{"formula": "Mo(CO)₆ on bare tetragonal rutile SnO₂(110)", "case": "coverage 0.78 per nm², intact", "xc": "rev-vdW-DF2//r2SCAN+rVV10", "remark": "not checked against measurements; depends on the slab's thickness", "adsorption energy (negative if bound) [eV]": -0.77}
{"formula": "AlMe2(OiPr) adsorbed on bare Cu2O(111)", "case": "coverage 0.81 per nm², intact", "xc": "rev-vdW-DF2//r2SCAN+rVV10", "remark": "not checked against measurements; counts from the monomer, though the vapour can be largely dimers; at best metastable, as a reacted form is lower in r2SCAN+rVV10", "adsorption energy (negative if bound) [eV]": -2.62}
{"formula": "SiHCl3 adsorbed on Si-terminated C54-TiSi2(111) precovered with 3.9 (Cp) per nm²", "case": "1.82 nm² cell", "xc": "optB88-vdW//rev-vdW-DF2", "remark": "the same calculation in rev-vdW-DF2 missed its lab check on clean surfaces; the layer has a lower arrangement that the search missed", "adsorption energy (negative if bound) [eV]": -0.54}
{"formula": "SiMe3(NMe2) adsorbed on Ge(100)-(2×1), with one SH and one H on each dimer, and every SH on the same side of the row", "case": "coverage 0.78 per nm², intact", "xc": "HSE06-D3//r2SCAN+rVV10", "remark": "not checked against measurements; at best metastable, as a reacted form is lower in r2SCAN+rVV10", "adsorption energy (negative if bound) [eV]": -0.60}
{"formula": "AlH(CH3)2 adsorbed on Al-terminated γ-TiAl(110) precovered with 8.8 Cl per nm²", "case": "1.37 nm² cell", "xc": "RPBE//rev-vdW-DF2", "remark": "the same calculation in rev-vdW-DF2 missed its lab check on clean surfaces; the surface itself rearranges; the layer rearranges into a lower form than its reference; it may split as it lands; the layer has a lower arrangement that the search missed; the search may have missed a lower arrangement of the layer; may include a further rebuilding of the surface; the layer is metastable", "adsorption energy (negative if bound) [eV]": -0.66}
{"formula": "Si₃H₈ adsorbed on Si-terminated tetragonal MoSi₂(112) precovered with 1.8 C₆H₆ per nm²", "case": "1.65 nm² cell", "xc": "rev-vdW-DF2", "remark": "this method missed its lab check on clean surfaces", "adsorption energy (negative if bound) [eV]": -0.68}
{"formula": "MgCp2 adsorbed on bare β-Ga2O3(010)", "case": "coverage 0.73 per nm², intact", "xc": "HSE06-D3//r2SCAN+rVV10", "remark": "not checked against measurements; partly dissociated, with a bond stretched by over 18%; the surface is metastable, as it has a lower form; a bond of the surface opens", "adsorption energy (negative if bound) [eV]": -4.39}
{"formula": "EtOH adsorbed on GaN(0001), with three F for every four top Ga atoms", "case": "coverage 0.95 per nm², intact", "xc": "rev-vdW-DF2//r2SCAN+rVV10", "remark": "not checked against measurements; the slab has an unscreened polarization field; a bond of the surface opens", "adsorption energy (negative if bound) [eV]": -1.84}
{"formula": "N₂H₄ adsorbed on the hydroxylated bixbyite In₂O₃ (111) surface (3.4 bridging OH nm⁻²)", "case": "coverage 0.56 per nm², intact", "xc": "r2SCAN+rVV10", "remark": "not checked against measurements", "adsorption energy (negative if bound) [eV]": -1.46}
{"formula": "adsorbed SiHCl₃ on the silicon-terminated (111) surface of NiSi₂ already bearing 5.2 CH₂CHCH₂ per square nanometer", "case": "1.15 nm² cell", "xc": "rev-vdW-DF2", "remark": "this method missed its lab check on clean surfaces; the surface itself rearranges; the layer has a lower arrangement that the search missed; the search may have missed a lower arrangement of the layer", "adsorption energy (negative if bound) [eV]": -0.43, "change in adsorption energy from the clean surface (positive if weaker) [eV]": -0.04}
{"formula": "CoCp(CO)2 adsorbed on a free monolayer of MoS2, with one top S in 16 missing", "case": "coverage 0.72 per nm², intact", "xc": "ωB97M-V//r2SCAN+rVV10", "remark": "not checked against measurements; at best metastable, as a reacted form is lower in r2SCAN+rVV10", "adsorption energy (negative if bound) [eV]": -0.68}
{"formula": "Al(N(CH3)2)3 adsorbed on Al/Cu-terminated θ-CuAl2(101)", "xc": "optB88-vdW//rev-vdW-DF2", "remark": "the same calculation in rev-vdW-DF2 missed its lab check", "adsorption energy (negative if bound) [eV]": -2.50, "formation energy (against Al(s), CH4(g), NH3(g) and H2(g)) [eV]": 2.13}
{"formula": "I/WSi₂(112) (tetragonal, Si termination, F precoverage 14.5 nm⁻²)", "case": "1.24 nm² cell", "xc": "RPBE//rev-vdW-DF2", "remark": "the same calculation in rev-vdW-DF2 missed its lab check on clean surfaces; the surface itself rearranges; the layer rearranges into a higher form than its reference, and a lower one may exist; an adsorbed state may be short-lived; the layer has a lower arrangement that the search missed; may include a further rebuilding of the surface", "adsorption energy (negative if bound) [eV]": -1.02, "change in adsorption energy from the clean surface (positive if weaker) [eV]": 1.33}
{"formula": "CH3 adsorbed on Si-terminated MnP-type RhSi(011) (axes b < a < c) precovered with 12.6 Si per nm²", "case": "1.58 nm² cell", "xc": "r2SCAN+rVV10//rev-vdW-DF2", "remark": "the same calculation in rev-vdW-DF2 missed its lab check on clean surfaces; the search may have missed a lower arrangement of the layer", "adsorption energy (negative if bound) [eV]": -2.67, "change in adsorption energy from the clean surface (positive if weaker) [eV]": -0.08}
{"formula": "CH3 adsorbed on Ru(0001) precovered with 2.9 tmm per nm²", "case": "1.02 nm² cell, tmm: trimethylenemethane", "xc": "RPBE//rev-vdW-DF2", "remark": "the same calculation in rev-vdW-DF2 missed its lab check on clean surfaces", "adsorption energy (negative if bound) [eV]": -0.76, "change in adsorption energy from the clean surface (positive if weaker) [eV]": 1.03}
{"formula": "trimethyl gallium adsorbed on the bare (100) facet of NiO", "case": "coverage 0.73 per nm², intact", "xc": "rev-vdW-DF2//r2SCAN+rVV10", "remark": "not checked against measurements; no Hubbard U", "adsorption energy (negative if bound) [eV]": -1.22}